Within ωB97M-V//PBE0-D3(BJ), gaseous Fe(dmae)3 (dmae: 2-dimethylaminoethoxo) is found to have a multiplicity of the most stable spin state of 6.
Within ωB97X-D3(BJ), gaseous triaz⁺ (singlet, cation of: the neutral radical of the 1,3-diisopropyltriazenido ligand) is found to have a vibrational zero-point energy of 5.574 eV.
the aqueous cleavage of the Si-O bond of Si(OH)2F-OSiH3 (a cluster model of SiO2) by NH2O⁻ (3 further explicit waters, etchant at 1 mol/L, associative path) was studied in ωB97M-V/SMD//B3LYP-D4 (remark: this method missed its lab check), where its ΔG‡ component at 25 °C from the electronic energy in vacuum equals 56.5 kJ mol⁻¹, its continuum solvation contribution to ΔG‡ at 25 °C equals 2.5 kJ mol⁻¹, its ZPE contribution to ΔG‡ at 25 °C equals -2.7 kJ mol⁻¹, its thermal correction to ΔH‡ at 25 °C (ZPE not included) equals -4.0 kJ mol⁻¹ and its activation entropy term −TΔS‡ at 25 °C equals 10.5 kJ mol⁻¹.
a rutile cell of 8 TiO<sub>2</sub> formula units with 2 Ti replaced with Ba and 2 O atoms removed (lowest arrangement found, stress-free, space group Ima2, the ideal rutile cell's axes a ≤ b, single domain at 0 K and fixed strain) was studied in PBEsol (remark: the same calculation in r2SCAN+rVV10 missed its lab check; the rutile cell is probably only metastable; the rutile cell is partly reconstructed; functionals give different space groups; undoped rutile TiO2 comes out much too soft), where its smallest eigenvalue of the static dielectric tensor equals 11.5, its second-largest principal static dielectric constant equals 20.9 and its largest principal static dielectric constant equals 21.4.
polar o-HfO<sub>2</sub> with 6.25% of the cations replaced by La and 1.56% of the O sites left vacant as compensation ((111) film, -3% biaxial strain, one Hf<sub>30</sub>La<sub>2</sub>O<sub>63</sub> SQS) was studied in LDA (remark: not checked against measurements), where its calculated bandgap energy (counting any defect levels) equals 3.63 eV.
the gas-phase dissociative electron attachment e⁻ + Ru(EtCp)Me(CO) → RuMe(CO) + EtCp⁻ was studied in PBE0-D3(BJ)//ωB97X-D3(BJ) (remark: not checked against measurements), where its thermochemical threshold at 0 K equals 2.06 eV.
The etch step (*O)3Si(CH3) + HF(g) + HF(g) → (*O)3SiF + CH4(g) + HF(g) (HF replacing CH3, with a second HF as the proton's relay) on non-crystalline SiO<sub>2</sub> carrying 4.1 Si-CH<sub>3</sub> moieties per nm² (four-coordinate Si site, Si-O = 1.61/1.64/1.66 Å and Si-C = 1.84 Å in the initial state, 1.84 Å bond dissociates, 1.45 nm² periodic cell) was studied in r²SCAN+rVV10 (remark: one patch of a glass that a learned potential made; one site of one small amorphous model), where its vacuum-aligned HOMO level of the starting slab equals -7.25 eV, its vacuum-referenced lowest unoccupied eigenvalue of the slab prior to the step equals -1.11 eV and its out-of-plane dipole change per cell at the transition state (relative to the surface before reaction, positive outwards) equals -0.38 e Å.
Cl/1H-WS<sub>2</sub> (one Cl atom, pristine free-standing monolayer) (at the transition state for permeation) was studied in r²SCAN+rVV10, where its M<sub>tot</sub> (spin) equals 1 μB.
the gas-phase dissociative ionization e⁻ + ZrCl4(py) → ZrCl3(py)⁺ + Cl + 2 e⁻ (py: pyridine) was studied in r²SCAN-D4//ωB97X-D3(BJ) (remark: not checked against measurements), where its thermochemical threshold at 0 K equals 10.34 eV.
the reaction Ni(acac)2* → Ni(acac)* + acac* on Si-terminated NiSi2(111) (acac: acetylacetonate) was studied in RPBE//rev-vdW-DF2 (remark: this method puts whole depositions too far uphill), where its ΔE of reaction with adsorbates at infinite separation equals -1.58 eV.
Within r²SCAN+rVV10, the band of the antisymmetric Hf-Cl stretch of Cl bonded to Hf (2 modes per cell) at the reacting site after the step Ge-H* + HfCl4 → Ge-HfCl3* + HCl on hydrogen-terminated germanium (111) with one hydrogen atom on every surface atom (1.2 nm² supercell) (remark: the product may have lower forms) is found to have an avg. bond length (stretching bonds) of 2.299 angstrom and a longitudinal Cartesian force constant between the bonded atoms of 16.3 eV/Å².
Br substituting for one Co atom in the top layer of Co/Si-terminated CoSi<sub>2</sub>(110) (Br displaced from the lattice site after relaxation) was studied in rev-vdW-DF2, where its signed vertical distance of Br above the clean slab's top atoms equals 1.63 angstrom, its Br offset from the lattice site equals 2.20 angstrom, its shortest d(Br–Si) equals 2.42 angstrom, its QTAIM charge of Br equals -0.55 e and its maximum host-atom displacement Δr<sub>max</sub> equals 0.46 angstrom.
The copper-vacancy pair (CuZn–VZn) in zinc oxide ZnO (ground-state configuration in each charge state) was studied in r2SCAN (remark: not checked against measurements), where its lowest principal elastic dipole moment at charge 0 (positive sign: defect expands the lattice) equals -1.9 eV, its intermediate principal elastic dipole component, charge 0 (sign convention: positive = expansive) equals -1.7 eV and its largest principal value of the elastic dipole tensor in charge state 0 (positive for lattice expansion) equals -1.6 eV.
Within RPBE, the N-terminated rock-salt TaN(111) / CsCl-type NiAl(110) junction (bottom-to-top order, 11:8 surface-cell match, maximum strain 1.8%, 8° twist between close-packed rows of successive crystals) (remark: the same calculation in r2SCAN missed its lab check; an idealized interface) is found to have a work of adhesion per unit area for NiAl atop TaN of 0.68 J/m2.
*Al(C<sub>2</sub>H<sub>5</sub>)<sub>2</sub> + *Ta(CH<sub>3</sub>)<sub>3</sub>Cl<sub>2</sub> → *Al(C<sub>2</sub>H<sub>5</sub>)<sub>2</sub>Cl + *Ta(CH<sub>3</sub>)<sub>3</sub>Cl on Al-terminated Al<sub>3</sub>Ta(110) was studied in rev-vdW-DF2, where its r(Ta···Cl) of the scissile bond in the transition structure equals 3.00 angstrom, its forming Al-Cl bond distance at the TS equals 3.74 angstrom, its absolute value of the transition-state imaginary frequency, frozen slab equals 68 1/cm, its net Bader charge of the adsorbate at the transition state equals -1.99 e and its ZPE correction to E<sub>a</sub>,fwd equals 0.05 eV.
Within ωB97M-V//r²SCAN+rVV10, Ge2H6 adsorbed on H-passivated Si(100)-2×1 with each dimer atom bonded to one H (1.18 nm² surface unit cell) (remark: not checked against measurements) is found to have a molecular adsorption energy (negative if bound) of -0.50 eV.